According to r²SCAN+rVV10, Fe2CoNi3 (Cmmm, No. 65) has a volume of 10.9 Å³ per atom.